Computed values

## NaCl-type MgO–CaO superlattice with (110) orientation, (m, n) = (1, 1) cation layers, stress σ = 0, space group P4/mmm
r2SCAN+rVV10 results
remark: not checked against measurements
mean magnesium–ligand distance: 2.269 Å
shortest Mg bond length: 2.267 Å
CN_eff(Mg): 6
maximum Mg displacement from the ideal position: 0.00 Å
mean calcium–ligand distance: 2.269 Å
shortest Ca bond length: 2.267 Å

## rock-salt MgO with 1 Be for Mg in 16 formula units, (111) film at 0% biaxial strain, space group R3m
r2SCAN+rVV10 results
remark: not checked against measurements
mean magnesium–ligand distance: 2.087 Å
shortest Mg bond length: 2.029 Å
CN_eff(Mg): 5.9
maximum Mg displacement from the ideal position: 0.09 Å
mean beryllium–ligand distance: 1.671 Å
shortest Be bond length: 1.671 Å